Calculated properties

amorphous InGaZnO4 quenched at 270 K/ps, Ga atom (neighbours O at 1.89, 1.89 and 1.94 Å; nearest metal In at 2.99 Å; 1.88 Å from the defect) with the most spin in its sphere at an O vacancy holding one H (charge 0; as H on metal; the missing O was bonded to 2 In and 1 Ga; nearest metals Ga at 1.9 Å, In at 2.3 Å, Zn at 2.7 Å, In at 2.7 Å and In at 3.6 Å) by LAK on r2SCAN geometries (remark: a learned potential made the glass; it may ionize in a larger cell; this form is never the stable one in HSE06) => N_s↑ − N_s↓ in the atom's PAW sphere 0.216 electrons, on-site p spin magnetisation within the PAW radius 0.131 electrons, d contribution to the atomic spin moment inside the PAW sphere -0.008 electrons